DFT results

When InCu3O2(100) [P2] (4.6 Å film) is calculated with GGA-PBE, the surface energy is 0.39 J/m². We ran SevenNet-l3i5 (machine-learned potential) on the (010) face of hafnium titanate (HfTiO4) [P21/m] (3.6 Å film) and found that its surface energy is 0.49 J/m². We ran r²SCAN on the (0001) surface of beta-Ge3N4 [P63/m] (7.7 Å film) and found that its surface energy is 2.29 J/m². We ran MS2 on SnGe3Te4(010) [Cm] (6.3 Å film) (remark: doubtful: it includes the strain energy of another functional's geometry) and found that its surface energy is 0.43 J/m². When TiGeSi(010) [Fdd2] (4.3 Å film) is calculated with PET-OMAD-S (machine-learned potential), the surface energy is 1.70 J/m². When TiNiAl2(100) [I4/mmm] (4.3 Å film) is calculated with MEAM (force field), the surface energy is 0.99 J/m². When alpha-cobalt(0001) (10.1 Å film) is calculated with EAM (force field), the surface energy is 2.31 J/m². In the lab, Co (β (HCP), P63/mmc) shows a mean surface energy of 2.1 J/m². When KMgAs(11-20) [P63mc] (6.7 Å film) is calculated with GGA-PBEsol, the surface energy is 0.46 J/m². When W3Mo2(010) [Fmmm] (8.9 Å film) is calculated with GGA-PBEsol, the surface energy is 3.39 J/m². When B2 AlNi(110) [Pm-3m] (16.4 Å film) is calculated with LDA (remark: doubtful: it includes the strain energy of another functional's geometry), the surface energy is 2.12 J/m². When B19 MgCd(110) (5.5 Å film) is calculated with GGA-PBE, the surface energy is 0.48 J/m². We ran GGA-PBE on B1 zirconium nitride(110) (8.1 Å film) and found that its surface energy is 2.61 J/m².